Calculated properties

According to r2SCAN meta-GGA, a Ga atom (bonded to 4 O; 3.32 Å from the defect) at interstitial H (charge -1; as a hydroxyl; nearest metals Ga at 2.5 Å, Ga at 2.5 Å, Ga at 2.7 Å, Ga at 3.2 Å and Ga at 3.2 Å) in a-Ga2O3 (remark: not checked against measurements; a learned potential made the glass; metals trap two of the electrons; without the cell's charged background, about 0.2 eV higher per unit of positive charge; with the core hole its sign may differ) has an initial-state chemical shift of the Ga 1s binding energy from its mean in the defect-free film of -0.35 eV and an initial-state contribution to the Ga 1s binding energy shift, referenced to the same atom with no defect present of -0.07 eV.

At the r2SCAN meta-GGA level, a Ga atom (bonded to 5 O; to 4 O without the defect; 3.53 Å from the defect) at interstitial H (charge +1; as a hydroxyl; nearest metals Ga at 2.3 Å, In at 2.5 Å, Zn at 2.5 Å, In at 2.8 Å and In at 3.4 Å) in amorphous InGaZnO4 (remark: not checked against measurements; a learned potential made the glass; includes a lasting rearrangement of the glass; without the cell's charged background, about 0.2 eV higher per unit of positive charge; with the core hole its sign may differ) shows an initial-state chemical shift of the Ga 1s binding energy from its mean in the defect-free film of 0.13 eV and an initial-state contribution to the Ga 1s binding energy shift, referenced to the same atom with no defect present of -0.25 eV.

At the r2SCAN meta-GGA level, a Ga atom (bonded to 4 O; 3.30 Å from the defect) at interstitial H (charge +1; as a hydroxyl; nearest metals Zn at 2.4 Å, Ga at 2.5 Å, Ga at 2.5 Å, In at 2.7 Å and In at 2.8 Å) in amorphous multicomponent oxide with In, Ga and Zn cations in a mole ratio of 1:4:1 (remark: not checked against measurements; a learned potential made the glass; without the cell's charged background, about 0.2 eV higher per unit of positive charge; with the core hole its sign may differ) shows an initial-state chemical shift of the Ga 1s binding energy from its mean in the defect-free film of -0.48 eV and an initial-state contribution to the Ga 1s binding energy shift, referenced to the same atom with no defect present of 0.11 eV.

At the r2SCAN meta-GGA level, a Ga atom (bonded to 4 O; 3.36 Å from the defect) at an O vacancy holding one H (charge -1; as H on metal; the missing O was bonded to 1 Ga and 3 Zn; nearest metals Zn at 1.7 Å, Ga at 1.8 Å, Zn at 2.1 Å, Zn at 2.1 Å and Ga at 3.4 Å) in amorphous In-Ga-Zn oxide (In:Ga:Zn = 1:3:6) (remark: not checked against measurements; a learned potential made the glass; it may ionize in a larger cell; metals trap two of the electrons, and in HSE06 such forms are almost never as stable as charge +1; without the cell's charged background, about 0.2 eV higher per unit of positive charge; with the core hole its sign may differ) shows an initial-state chemical shift of the Ga 1s binding energy from its mean in the defect-free film of -0.04 eV and an initial-state contribution to the Ga 1s binding energy shift, referenced to the same atom with no defect present of 0.04 eV.

According to r2SCAN meta-GGA, a Ga atom (with a share of the trapped electrons; neighbours O at 1.89, 1.91, 2.08 and 2.08 Å; nearest metal In at 2.66 Å; 1.85 Å from the defect) at an O vacancy (charge 0; the missing O was bonded to 1 In and 2 Ga; nearest metals In at 1.8 Å, Ga at 1.8 Å, Ga at 2.7 Å, Ga at 3.0 Å and In at 3.6 Å) in amorphous In-Ga mixed oxide with a molar In-to-Ga ratio of 2:1 (remark: not checked against measurements; a learned potential made the glass; the structure isn't a minimum in HSE06; it may ionize in a larger cell; with the core hole its sign may differ) has an initial-state chemical shift of the Ga 1s binding energy from its mean in the defect-free film of 0.08 eV and an initial-state contribution to the Ga 1s binding energy shift, referenced to the same atom with no defect present of 0.14 eV.

According to r2SCAN meta-GGA, a Ga atom (bonded to 4 O; 3.71 Å from the defect) at two interstitial H from a split H2 (charge 0; as one H on metal and a hydroxyl; the metals nearest to either H are In at 1.8 Å, Ga at 2.3 Å, In at 2.7 Å, In at 2.7 Å and In at 2.8 Å) in amorphous In-Ga mixed oxide with a molar In-to-Ga ratio of 1:1 (remark: not checked against measurements; a learned potential made the glass; with the core hole its sign may differ) has an initial-state chemical shift of the Ga 1s binding energy from its mean in the defect-free film of 0.02 eV and an initial-state contribution to the Ga 1s binding energy shift, referenced to the same atom with no defect present of 0.02 eV.

At the r2SCAN meta-GGA level, a Ga atom (bonded to 5 O; 3.30 Å from the defect) at an O vacancy (charge +2; the missing O was bonded to 3 Ga; nearest metals Ga at 1.8 Å, Ga at 1.9 Å, Ga at 3.3 Å, Ga at 3.5 Å and Ga at 3.6 Å) in amorphous In-Ga mixed oxide with a molar In-to-Ga ratio of 1:5 (remark: not checked against measurements; a learned potential made the glass; includes a lasting rearrangement of the glass; without the cell's charged background, about 0.2 eV higher per unit of positive charge; with the core hole its sign may differ) shows an initial-state chemical shift of the Ga 1s binding energy from its mean in the defect-free film of 0.05 eV and an initial-state contribution to the Ga 1s binding energy shift, referenced to the same atom with no defect present of -0.16 eV.

At the r2SCAN meta-GGA level, a Ga atom (bonded to 4 O; 3.63 Å from the defect) at an O vacancy (charge 0; the missing O was bonded to 1 In and 2 Ga; nearest metals In at 1.7 Å, Ga at 1.8 Å, Ga at 2.8 Å, Ga at 3.1 Å and In at 3.3 Å) in amorphous In-Ga oxide (In:Ga = 1:2) (remark: not checked against measurements; a learned potential made the glass; includes a lasting rearrangement of the glass; with the core hole its sign may differ) shows an initial-state chemical shift of the Ga 1s binding energy from its mean in the defect-free film of 0.14 eV and an initial-state contribution to the Ga 1s binding energy shift, referenced to the same atom with no defect present of 0.01 eV.

At the r2SCAN meta-GGA level, a Ga atom (with a share of the trapped electrons; neighbours O at 1.84, 1.92 and 1.98 Å; nearest metal Ga at 2.40 Å; 1.66 Å from the defect) at an O vacancy holding one H (charge -1; as H on metal; the missing O was bonded to 3 Ga; nearest metals Ga at 1.6 Å, Ga at 1.7 Å, Ga at 2.1 Å, Ga at 3.2 Å and Ga at 3.6 Å) in amorphous Ga-Zn oxide (Ga:Zn = 5:1) (remark: not checked against measurements; a learned potential made the glass; metals trap two of the electrons; without the cell's charged background, about 0.2 eV higher per unit of positive charge; with the core hole its sign may differ) shows an initial-state chemical shift of the Ga 1s binding energy from its mean in the defect-free film of 0.16 eV and an initial-state contribution to the Ga 1s binding energy shift, referenced to the same atom with no defect present of -0.09 eV.

At the r2SCAN meta-GGA level, a Ga atom (bonded to 4 O; to 5 O without the defect; 3.58 Å from the defect) at interstitial H (charge -1; as H on metal; nearest metals In at 1.8 Å, Zn at 2.2 Å, In at 2.8 Å, In at 3.2 Å and In at 3.2 Å) in amorphous multicomponent oxide with In, Ga and Zn cations in a mole ratio of 10:1:1 (remark: not checked against measurements; a learned potential made the glass; usually not the lowest form at this charge; includes a lasting rearrangement of the glass; without the cell's charged background, about 0.2 eV higher per unit of positive charge; with the core hole its sign may differ) shows an initial-state chemical shift of the Ga 1s binding energy from its mean in the defect-free film of -0.63 eV and an initial-state contribution to the Ga 1s binding energy shift, referenced to the same atom with no defect present of -0.25 eV.

According to r2SCAN meta-GGA, a Ga atom (bonded to 4 O; 3.58 Å from the defect) at an O vacancy with one H 2.3 Å away (charge -1; as H on metal; the missing O was bonded to 1 In, 2 Ga and 1 Zn; the metals nearest to the vacant site are Ga at 1.6 Å, In at 1.7 Å, Ga at 2.5 Å, Zn at 2.6 Å and In at 3.7 Å) in amorphous multicomponent oxide with In, Ga and Zn cations in a mole ratio of 1:2:1 (remark: not checked against measurements; a learned potential made the glass; metals trap two of the electrons, and in HSE06 such forms are almost never as stable as charge +1; without the cell's charged background, about 0.2 eV higher per unit of positive charge; with the core hole its sign may differ) has an initial-state chemical shift of the Ga 1s binding energy from its mean in the defect-free film of 0.18 eV and an initial-state contribution to the Ga 1s binding energy shift, referenced to the same atom with no defect present of -0.13 eV.

At the r2SCAN meta-GGA level, a Ga atom (bonded to 5 O; 3.15 Å from the defect) at an O vacancy holding two H (charge +2; as one H on metal and a hydroxyl; the missing O was bonded to 2 Ga and 2 Zn; nearest metals Ga at 1.7 Å, Ga at 2.3 Å, Zn at 2.4 Å, Zn at 2.5 Å and Ga at 3.5 Å) in amorphous Ga-Zn mixed oxide with a molar Ga-to-Zn ratio of 2:1 (remark: not checked against measurements; a learned potential made the glass; without the cell's charged background, about 0.2 eV higher per unit of positive charge; with the core hole its sign may differ) shows an initial-state chemical shift of the Ga 1s binding energy from its mean in the defect-free film of -0.29 eV and an initial-state contribution to the Ga 1s binding energy shift, referenced to the same atom with no defect present of 0.32 eV.

According to r2SCAN meta-GGA, a Ga atom (bonded to 4 O; to 5 O without the defect; 2.24 Å from the defect) at an O vacancy (charge 0; the missing O was bonded to 1 In and 2 Ga; nearest metals In at 1.6 Å, Ga at 1.7 Å, Ga at 2.2 Å, Zn at 3.4 Å and Zn at 3.5 Å) in amorphous multicomponent oxide with In, Ga and Zn cations in a mole ratio of 2:1:1 (remark: not checked against measurements; a learned potential made the glass; with the core hole its sign may differ) has an initial-state chemical shift of the Ga 1s binding energy from its mean in the defect-free film of 0.56 eV and an initial-state contribution to the Ga 1s binding energy shift, referenced to the same atom with no defect present of 0.47 eV.

According to r2SCAN meta-GGA, a Ga atom (bonded to 4 O; to 5 O without the defect; 2.01 Å from the defect) at an O vacancy (charge +2; the missing O was bonded to 2 Ga and 1 Zn; nearest metals Ga at 2.0 Å, Ga at 2.4 Å, Zn at 2.7 Å, Ga at 3.5 Å and Ga at 3.7 Å) in amorphous Ga-Zn mixed oxide with a molar Ga-to-Zn ratio of 1:1 (remark: not checked against measurements; a learned potential made the glass; without the cell's charged background, about 0.2 eV higher per unit of positive charge; with the core hole its sign may differ) has an initial-state chemical shift of the Ga 1s binding energy from its mean in the defect-free film of 0.74 eV and an initial-state contribution to the Ga 1s binding energy shift, referenced to the same atom with no defect present of 0.53 eV.

At the r2SCAN meta-GGA level, a Ga atom (with a share of the trapped electrons; neighbours O at 1.84, 1.85 and 2.01 Å; nearest metal In at 2.68 Å; 1.64 Å from the defect) at an O vacancy (charge 0; the missing O was bonded to 2 In and 1 Ga; nearest metals In at 1.6 Å, Ga at 1.6 Å, In at 2.3 Å, In at 3.2 Å and Ga at 3.5 Å) in amorphous In-Ga mixed oxide with a molar In-to-Ga ratio of 3:1 (remark: not checked against measurements; a learned potential made the glass; with the core hole its sign may differ) shows an initial-state chemical shift of the Ga 1s binding energy from its mean in the defect-free film of 0.24 eV and an initial-state contribution to the Ga 1s binding energy shift, referenced to the same atom with no defect present of 0.32 eV.

According to r2SCAN meta-GGA, a Ga atom (bonded to 4 O; 3.81 Å from the defect) at interstitial H (charge +1; as a hydroxyl; nearest metals Zn at 2.3 Å, Zn at 2.5 Å, Zn at 2.8 Å, Ga at 3.1 Å and Zn at 3.1 Å) in amorphous In-Ga-Zn oxide (In:Ga:Zn = 3:1:2) (remark: not checked against measurements; a learned potential made the glass; without the cell's charged background, about 0.2 eV higher per unit of positive charge; with the core hole its sign may differ) has an initial-state chemical shift of the Ga 1s binding energy from its mean in the defect-free film of -0.07 eV and an initial-state contribution to the Ga 1s binding energy shift, referenced to the same atom with no defect present of -0.06 eV.